DFT results

[hybrid DFT (HSE06)] Cd3MgSe3Te [No. 38], on the lattice of MgZn3Se3Te (remark: doubtful: a control may not isolate what it is meant to, or may not be quite as described): electron effective mass = 0.16 m_e
[DFT (r2SCAN)] HfTa2Ge2 [P4/mbm], -2% uniaxial strain along [110]: mean density of states in a window of roughly ±0.2 eV centred on EF = 0.222 states/eV per atom, energy difference ΔE with respect to the unstrained lattice = 5.540 meV per atom, σ_uniaxial (tensile > 0) = -5.412 GPa
[EAM (force field)] intermetallic Co8Pt [No. 139]: elastic stiffness c44 = 92.60 GPa, Poisson's ratio (Voigt–Reuss–Hill average) = 0.358, longitudinal wave speed cL in a polycrystal = 4.873 km/s, aggregate shear-wave velocity VS = 2.295 km/s, elastic Debye temperature θD = 341.2 K
[DFT (PBEsol)] intermetallic Fe2Pd12ZnHg [No. 139], no spin: lattice parameter a = 5.437 angstrom, c = 15.43 angstrom, calculated density = 12.05 g/cc, mean NN distance = 2.661 angstrom
[DFT (PBEsol)] intermetallic CrRePt6 [No. 123]: mean density of states in a window of roughly ±0.2 eV centred on EF = 0.953 states/eV per atom, electron spin polarization in an energy window around EF = 28.69 %, maximum atom-resolved spin moment = 2.942 μB
[optPBE-vdW] KMn4As3 [P4/mmm] (remark: doubtful: it relaxed to a cell whose proportions differ from the given one's by over 8%): total magnetic moment per atom = 1.18 Bohr magnetons per atom
[rev-vdW-DF2] intermetallic Cu2CoSn [No. 216] (remark: doubtful: it includes the strain energy of another functional's geometry): formation enthalpy = 0.07 eV atom⁻¹
[N12] Eu2BiSb2 (europium bismuth antimonide) [No. 71], at 0.5 GPa: total magnetic moment per atom = 2.74 Bohr magnetons per atom